{"compound": "MgAl2Se4", "space_group": "R-3m", "method": "r²SCAN+rVV10", "calculated Kane parameter Ep for the transition across the lowest direct bandgap [eV]": 0.78}
{"compound": "monoclinic Ca₂Te₃O₈", "space_group": "C2/c, #15", "method": "DFT-HSE06", "mean atomic volume [Å³/atom]": 18.8}
{"compound": "α-TiNI", "method": "r²SCAN+rVV10", "magnetization M [Bohr magnetons per atom]": 0.00}
{"compound": "orthorhombic SrGeSeS", "space_group": "Cmc2₁, #36", "method": "r²SCAN+rVV10", "mean atomic volume [Å³/atom]": 24.6}
{"compound": "CsIBr2", "space_group": "R-3m", "method": "DFT-r2SCAN", "remark": "without LO-TO splitting", "top zone-centre optical mode [cm^-1]": 163}
{"compound": "Y4MgRh6Ge6", "space_group": "Im-3m", "method": "DFT-r2SCAN", "mean atomic volume [Å³/atom]": 18.0}
{"compound": "orthorhombic KOCN", "space_group": "Ima2, #46", "method": "r²SCAN+rVV10, for one domain at 0 K", "absolute value of the piezoelectric charge constant d33 along the c axis [pC/N]": 3.2}
{"compound": "monoclinic AuScCl₄", "space_group": "C2/c, #15", "method": "r²SCAN+rVV10", "magnetization M [Bohr magnetons per atom]": 0.00}
{"compound": "chalcopyrite BeCN₂", "method": "rev-vdW-DF2", "mass per unit volume [g/cm^3]": 3.31}
{"compound": "orthorhombic Au₂BrCl", "space_group": "Cmm2, #35", "method": "DFT-HSE06", "calculated smallest direct gap [eV]": 2.80}
{"compound": "orthorhombic K₂Li₂Be₃F₁₀", "space_group": "P2₁2₁2, #18", "method": "r²SCAN+rVV10", "magnetization M [Bohr magnetons per atom]": 0.00}
{"compound": "Rb2KAu3As2", "space_group": "R-3m", "method": "DFT-HSE06", "calculated smallest direct gap [eV]": 1.85}
{"compound": "TiTaS4", "space_group": "P2/m", "method": "DFT-r2SCAN", "magnetization M [Bohr magnetons per atom]": 0.00}
{"compound": "monoclinic YScBrCl₂", "space_group": "C2/m, #12", "method": "r²SCAN+rVV10", "mean atomic volume [Å³/atom]": 26.9}
{"compound": "orthorhombic Cs₂PbSe₃", "space_group": "Cmce, #64", "method": "DFT-r2SCAN", "magnetization M [Bohr magnetons per atom]": 0.00}
{"compound": "monoclinic TiPN₃", "space_group": "Cc, #9", "system": "temperature: 300", "method": "Boltzmann equation in r²SCAN", "Tr(κL)/3 (r2SCAN, T = 300 K) [W m⁻¹ K⁻¹]": 39.5, "minimum over directions of the lattice thermal conductivity κl at 300 K from r2SCAN Boltzmann transport [W m⁻¹ K⁻¹]": 31.92, "ratio of maximum to minimum directional lattice thermal conductivity at 300 K from the Boltzmann transport equation with the r2SCAN functional": 1.65, "r2SCAN BTE mode-averaged phonon linewidth normalized by frequency at 300 K [%]": 0.7, "off-diagonal fraction κOD/κL at 300 K (BTE, r2SCAN) [%]": 0.0}
{"compound": "AlSi3As", "space_group": "Cc", "method": "DFT-PBE", "mean atomic volume [Å³/atom]": 22.1}
{"compound": "ThSbTe", "space_group": "P4/nmm", "method": "DFT-PBEsol", "line resistivity at 8 nm linewidth and 300 K (square cross-section) [μΩ-cm]": 33.4}
{"compound": "triclinic SrCa(TeO₃)₂", "space_group": "P1, #1", "method": "DFT-r2SCAN", "mean atomic volume [Å³/atom]": 16.6}
{"compound": "orthorhombic KBa₂Ta₃O₁₀", "space_group": "Amm2, #38", "lab value": "KBa2Ta3O10 (phase not stated): band gap = 3.5 eV (powder)", "method": "DFT-HSE06", "calculated VBM–CBM gap [eV]": 3.29}
{"compound": "cubic Pd₂ZrGa", "space_group": "Fm3̄m, #225", "method": "DFT-r2SCAN", "mean atomic volume [Å³/atom]": 16.5}
{"compound": "cubic La₃Th", "space_group": "Pm3̄n, #223", "method": "r²SCAN+rVV10", "magnetization M [Bohr magnetons per atom]": 0.00}
{"compound": "D022-TiGa₃", "method": "r²SCAN+rVV10", "mass per unit volume [g/cm^3]": 6.98, "signed distance to the hull of all other phases (positive above) [meV/atom]": -42, "cohesive energy per atom [eV/atom]": 3.92, "density of states at the Fermi level [per eV per atom]": 0.32}
{"compound": "orthorhombic KLa₂CuTeS₃", "space_group": "Cmcm, #63", "method": "DFT-PBEsol", "magnetization M [Bohr magnetons per atom]": 0.00}
{"compound": "monoclinic Na₂CO₃", "method": "DFT-r2SCAN", "calculated VBM–CBM gap [eV]": 4.84}
{"compound": "hexagonal Ba₃SnN", "space_group": "P6₃/mmc, #194", "method": "r²SCAN+rVV10", "transport spin polarisation Pt (negative for minority spin) [%]": -53, "rms electron velocity at the Fermi level [10⁵ m/s]": 3.12, "min. plasma freq. over all directions [eV]": 1.80, "ρλ figure of merit [10⁻¹⁶ Ω m²]": 33.8, "ρ × λ (best axis) [10⁻¹⁶ Ω m²]": 29.3, "resistivity times electron mean free path along the axis where the product is largest [10⁻¹⁶ Ω m²]": 48.9}
{"compound": "chalcopyrite CdSiAs₂", "space_group": "I4̄2d, #122", "method": "r²SCAN+rVV10", "maximum eigenvalue of the hole effective-mass tensor [m0]": 0.45, "separation ΔE between the top valence band and the next lower band at the hole band edge [eV]": 0.29, "minimum CB to CB+1 separation ΔE_min around the CBM [eV]": 0.16, "minimum splitting between the top two valence bands near the VBM [eV]": 0.21, "absolute CBM offset between spin channels [eV]": 0.00, "energy separation between the VBM and the opposite-spin valence band edge [eV]": 0.00}
{"compound": "trigonal AcAlI", "space_group": "P3̄m1, #164", "method": "r²SCAN, from the optical spectrum", "Drude plasma frequency [eV]": 2.31}
{"compound": "tetragonal La₂O₂Te", "space_group": "I4/mmm, #139", "method": "an optimally tuned hybrid with spin-orbit coupling", "calculated VBM–CBM gap [eV]": 3.07}
{"compound": "rhombohedral KPt₂Se₃", "space_group": "R3̄m, #166", "method": "DFT-HSE06", "calculated VBM–CBM gap [eV]": 1.62}
{"compound": "TaMoSe4", "space_group": "P-6m2", "method": "DFT-r2SCAN", "calculated VBM–CBM gap [eV]": 0.00}
{"compound": "Li3AlCl6", "space_group": "R3", "method": "r²SCAN+rVV10", "mass per unit volume [g/cm^3]": 2.32, "signed distance to the hull of all other phases (positive above) [meV/atom]": 23, "cohesive energy per atom [eV/atom]": 3.65}